First-principles data

crystal  space group  system  method  remark  result
TlTe  I4/mcm  -  DFT-r2SCAN  without LO-TO splitting  ω<sub>max</sub>(Γ) 149 cm-1
Mo2 W1  P-1, no. 2  -  DFT-r2SCAN  -  lattice parameter a 2.739 Å; lattice parameter b 5.245 Å; cell length c 6.884 Å; mass density 13.17 g/cm³; average nearest-neighbor distance 2.735 Å
ordered In<sub>0.75</sub>Ga<sub>0.25</sub>Se<sub>0.75</sub>S<sub>0.25</sub>  Cm, no. 8  biaxial ε<sub>∥</sub> = +2%, (100) plane  r²SCAN+D3(BJ)  -  volume 28.2 Å³/atom
Al1 Cd1 Ga1 S1 Se2 Te1  P1, no. 1  -  optB88-vdW  doubtful: it includes the strain energy of another functional's geometry  formation energy from the elements -0.73 eV/atom
Co1 Fe5 Ni1  R3m, no. 160  -  DFT-PBEsol  doubtful: the cells may be in different spin or electronic states, so their differences needn't come from the stated change  volume 10.1 Å³/atom
Ca1 O6 Se1 Zr1  P312, no. 149  -  DFT-PBEsol  -  static ε<sub>r</sub> 16.4
Ni1 Ru2 W1  P4/mmm, no. 123  -  HSE12  -  volume 13.0 Å³/atom
Ta5 V4 W1  P4/mmm, no. 123  -  MACE-MPA-0 (machine-learned potential)  -  formation energy from the elements -0.01 eV/atom
Al1 Ga1 Se4 Sr1  P4/nbm, no. 125  -  DFT-r2SCAN  -  electron band mass 0.33 mₑ
Ag1 Cu1 Hg1 Se4 Sn1  C2, no. 5  -  DFT-HSE06  -  calculated electronic band gap 0.33 eV
Cr1 Zn1  P4/nmm, no. 129  ↑↓↑↓ spin order  rMS-RPBEl  doubtful: it includes the strain energy of another functional's geometry  energy relative to the ferromagnetically initialized state -0.001 meV per Cr atom
bcc elemental tantalum  -  -  WC  -  average DOS within approximately ±0.2 eV of the Fermi level 1.369 states/eV per atom; mean Fermi velocity ⟨v<sub>F</sub>⟩ 5.890 10⁵ m/s
FeSn2  I4/mcm  -1.6% biaxial strain in the (001) plane  r²SCAN+rVV10  doubtful  strain energy E<sub>s</sub> 5.831 meV per atom; direction-averaged in-plane stress σ<sub>ip</sub> (positive for tension) -3.188 GPa
Cl1 F4 N1 O1  I4cm, no. 108  -  HSE06+BSE  -  exciton binding energy (lowest direct state) 1.347 eV; excitation energy of the lowest-lying bright excitonic state 2.298 eV
Se4 Sn3 Te2  P3m1, no. 156  P = 3 GPa  HSE06+D3(BJ)  -  average DOS within approximately ±0.2 eV of the Fermi level 0.325 states/eV per atom
β-CoGa  -  -  HISS  -  calculated electronic band gap 0.00 eV